First-principles data

1. Ti10Ga6C in P-31m: HSE06 elastic constant C33 222.1 GPa, elastic constant C44 93.18 GPa, Poisson's ratio (Hill average) 0.235
2. LiFeAs2O7 in C2, #5, Si replacing As, site fraction 1/6: HSE06 (remark: doubtful: it includes the strain energy of another functional's geometry) substitution energy -2.27 eV
3. LaPdHg in P31m, #157, neutral Hg vacancy, 27-atom host supercell, chemical potentials taken from the elemental phases: PET-OMat-S (machine-learned potential) formation energy 1.53 eV
4. Ga4NP2As in P3m1, #156: PBEsol density of states within about 0.4 eV of the Fermi level 0.064 states/eV per atom
5. AgZnGa in P3m1, #156: r2SCAN (remark: doubtful) density of states within about 0.4 eV of the Fermi level 0.322 states/eV per atom
6. Hf3Co2Zn3 in P31m, #157, Fe replacing Co, site fraction 1/6: optB88-vdW (remark: doubtful: it includes the strain energy of another functional's geometry) substitution energy 0.49 eV
7. Hf3Fe8Ga in Cm, #8: r2SCAN density of states within about 0.4 eV of the Fermi level 0.605 states/eV per atom, spin polarisation near the Fermi level -18.34 %, largest spin moment on one atom 2.421 μB
8. NbMo2Se4Te2 in Cm, #8, isolated sheet, 1-layer: rVV10 calculated band gap 0.00 eV
9. BaAuP in P6_3/mmc, #194: HSE06 density of states within about 0.4 eV of the Fermi level 0.078 states/eV per atom
10. CoNi in C2/m, #12, (001) slab, slab thickness = 11.3 Å: r2SCAN density of states within about 0.2 eV of the Fermi level 0.949 states/eV per atom, spin polarisation near the Fermi level -71.14 %, largest spin moment on one atom 1.938 μB
11. RbRuCl6 in R-3m, #166, O replacing Cl, site fraction 1/24: PBEsol substitution energy 0.37 eV
12. MgIn2As2 in P63/mmc: PBEsol volume 24.5 Å³/atom
13. Ir2Zn2Ga in P4/mbm, #127, neutral Ir-on-Ga antisite defect, cell size N_atoms = 30: r²SCAN+SOC density of states within about 0.4 eV of the Fermi level 0.324 states/eV per atom
14. CsKAs2P in Fmmm, #69: r²SCAN0 calculated widest gap near the Fermi level 1.658 eV, calculated gap between filled and empty levels 1.658 eV
15. Sr2TeI2 in P-3m1, #164, Cl replacing Te, site fraction 1/7: r²SCAN+D3(BJ) lattice constant a 4.701 Å, lattice constant c 10.84 Å, mean distance from the doped site to its 6 nearest neighbours 3.341 Å, change in volume per atom -1.665 %
16. Nb8Mo in I4/mmm, #139: PET-MAD-S 1.6 (machine-learned potential) lowest optical phonon at the zone centre (negative if imaginary) 87.33 cm⁻¹